{"formula": "porous organosilicate glass (SiCOH) with a CH3:Si ratio of 2:3 (Si27C18O45H54 model)", "case": "reaction Si-O + H2 → Si-H + H-O of one molecule with one Si-O bond, for one 1.62 Å Si–O bond selected for low transition-state energy, attacked Si coordinated by 3 O and 1 C, leaving O by 2 Si, Si–O–Si angle 136°", "xc": "transition-state theory on r²SCAN+rVV10", "remark": "not checked against measurements; the glass is a bond-switching model; no tunnelling or back reaction", "log10(A/s⁻¹) at 25 °C (ZPE term included in A)": 9.4, "lg k at 400 °C (rate constant k in s⁻¹, reactant molecule already beside the bond)": -10.1, "log10(r/s⁻¹) for the per-bond rate r at 400 °C and an equilibrium gas pressure of 1 bar": -12.6, "log10(A/s⁻¹) at 400 °C (ZPE term included in A)": 9.4, "lg k at 900 °C (rate constant k in s⁻¹, reactant molecule already beside the bond)": -1.9, "log10(r/s⁻¹) for the per-bond rate r at 900 °C and an equilibrium gas pressure of 1 bar": -4.4}
{"formula": "amorphous HfO2 with a surface F density of 6.7 nm⁻²", "case": "reaction F* + BuSH → SBu* + HF (BuSH = butanethiol), A = 1.19 nm² per cell", "xc": "r²SCAN+rVV10", "remark": "this method missed its lab check on barriers; includes a rearrangement of the surface; one patch of a glass that a learned potential made; the slab has a lower form", "E_TS − E_IS, with the adsorbed state as initial state (IS) [eV]": 1.38}
{"formula": "Br⁻ production by DEA to gas-phase TaCl2Br with TaCl2 as the neutral fragment", "xc": "ωB97M-V//ωB97X-D3(BJ)", "remark": "not checked against measurements; a ground state's spin is unsure", "thermochemical threshold at 0 K [eV]": 0.81}
{"formula": "CF2C(O)CC(CF3)O on Rh(211)", "xc": "RPBE//rev-vdW-DF2", "remark": "the same calculation in rev-vdW-DF2 missed its lab check", "formation energy with H2O(g), CH4(g), HF(g) and H2(g) as reference species [eV]": 11.68}